DFT results

Rb₂PuI₂Br₄ (No. 12)
functional: r²SCAN+U
largest spin moment within a sphere: 4.10 μB

TiFe₂Pt₉ (No. 123)
functional: r2SCAN
sizes of spin moments (with spin-orbit coupling, Fe): 3.60 μB

Y2NiAs2 (P63/mmc)
functional: r2SCAN
resistivity times mean free path along worst axis: 72.9 ×10⁻¹⁶ Ω m²

FeCoRh₂ (No. 123)
functional: r2SCAN
absorption of a small sphere in water (400 to 700 nm): 11 μm²/μm³
absorption of a small sphere in water (700 to 1350 nm): 4.5 μm²/μm³

ScGaCr₂O₆ (No. 146)
functional: r²SCAN+U
shear modulus: 106 GPa
Young's modulus: 274 GPa
Poisson ratio: 0.29
density: 5.14 g/cm³
hydrostatic bulk modulus: 220 GPa
universal anisotropy index: 0.10

BiMn₂O₅ (No. 55)
functional: r²SCAN+U
electron density of states mass: 5.8 m_e
effective density of conduction states at 300 K: 3.5e+20 per cm³
distance to the next conduction band of its spin: 0.00 eV
hole mass: 3.2 m_e
hole density of states mass: 3.9 m_e
effective density of valence states at 300 K: 1.9e+20 per cm³

La₈As₃Se₅ (No. 166)
functional: r²SCAN+rVV10
shear modulus: 40.8 GPa
Young's modulus: 103 GPa
Poisson ratio: 0.27
density: 6.27 g/cm³
hydrostatic bulk modulus: 73.5 GPa
universal anisotropy index: 1.8

ZnAu₂F₈ (No. 14)
functional: r2SCAN
mean Bader basin volume (Zn): 8.6 Å³
mean Bader basin volume (Au): 17.4 Å³
mean Bader basin volume (F): 13.8 Å³